{"compound": "CaNiZn", "space_group": "Imma, orthorhombic", "method": "r²SCAN", "width of the hyperbolic frequency range [eV]": 0.00, "average interband dielectric loss factor ε″ over the 800–2500 nm band": 33}
{"compound": "RbO₂H₂F", "space_group": "P-42₁m, tetragonal", "method": "r²SCAN", "bulk-to-shear modulus ratio": 2.64, "compressional wave velocity [km/s]": 3.53, "transverse wave speed cT [km/s]": 1.77, "Debye velocity [km/s]": 1.98, "θD [K]": 250, "amorphous limit of the lattice thermal conductivity [W m⁻¹ K⁻¹]": 0.70}